Computed values

r2SCAN ΔSCF on r2SCAN+rVV10 geometries gives a C atom (bonded to H and 3 F) of intact adsorbed CHF3 on F-terminated amorphous Al2O3 (7.2 F nm⁻²) (surface concentration Γ = 0.90 nm⁻²) (remark: not checked against measurements; one small patch, and a learned potential made the glass; the surface is metastable, as it has a lower form) an initial-state part of the C 1s shift (relative to C bonded to H and 3 F in gaseous CHF3) of 1.36 eV.
rev-vdW-DF2//r2SCAN+rVV10 gives ZrCp(NMe2)3 adsorbed on α-cristobalite SiO2(101) with 2.4 OSiMe3 and 2.4 OH per nm² (adsorbed without dissociation, 0.61/nm²) (remark: not checked against measurements; distant slab atoms move, so it may depend on the cell's size; one of several forms of this termination) an adsorption energy (negative if bound) of -0.66 eV.
DFT (r2SCAN) predicts that a Ga atom (bonded to 4 O; to 5 O without the defect; 2.29 Å from the defect) at an O vacancy (charge 0; the missing O was bonded to 2 In and 1 Ga; nearest metals In at 1.7 Å, In at 1.9 Å, Ga at 2.3 Å, In at 3.3 Å and In at 3.7 Å) in a-InGaZnO (In:Ga:Zn = 3:1:2) (remark: not checked against measurements; a learned potential made the glass; it may ionize in a larger cell; with the core hole its sign may differ) has an initial-state chemical shift of the Ga 1s binding energy from its mean in the defect-free film of 0.04 eV and an initial-state chemical shift of the Ga 1s XPS binding energy from the same atom's defect-free value of 0.23 eV.
r2SCAN+rVV10 gives Al_3 on clean tetragonal W2N(001) (β-Mo2N structure) (most stable configuration found, no reaction with the surface) (remark: this method missed its lab check; the program warned about an electronic state; the slab's magnetism may be an artefact; the surface is metastable, as it has a lower form) an average adatom–adatom binding energy per atom of the cluster, isolated-adatom reference (positive = attractive) of 0.08 eV, a reaction energy for cluster(N) → cluster(N−1) + isolated adatom, all adsorbed of 0.35 eV, an excess energy per atom relative to the bulk metal of -0.84 eV and a cluster binding energy per atom with respect to atoms in vacuum (> 0 if bound) of 4.58 eV.
ωB97M-V//ωB97X-D3(BJ) predicts that the reaction Hf(O)H2⁺(g, rearranged) → Hf(O)H(g) + H⁺(g) (remark: not checked against measurements) has a dissociation energy at 0 K of 9.19 eV.
DFT (r2SCAN) gives the inversion domain boundary of the type IDB* on (10-10) in AlN [P63mc] (under 3% tensile strain along the plane's normal, counting the work against that constant stress, repeated every 30 Å) (remark: not checked against measurements) a calculated band gap of the unfaulted crystal of 4.552 eV.
r2SCAN+rVV10 predicts that ZrO2:Ti (Pca2₁, Ti on 6.25% of cation sites) ((001) epitaxial film, +3% biaxial strain, alloy modeled by one Zr30Ti2O64 SQS, polarization reversal of 32 formula units along the lowest path found without constraints) (remark: not checked against measurements; the path passes a structure below both polar states; its saddle is one of uniform reversal) has a polarization switching barrier of 0.1 meV per formula unit.
CCSD(T)//ωB97X-D3(BJ) predicts that the gas-phase dissociation InMe2(OiPr) → InMe2 + OiPr (remark: not checked against measurements) has a bond dissociation energy (BDE) at 0 K of 3.60 eV.